DFT results

[CCSD(T)//ωB97X-D3(BJ)] gas-phase dissociative electron attachment e⁻ + iPrCp → C5H4 (SMILES [C]1C=CC=C1) + iPr⁻, parent molecule: isopropylcyclopentadienyl radical (remark: not checked against measurements): thermochemical threshold Eth(0 K) = 4.60 eV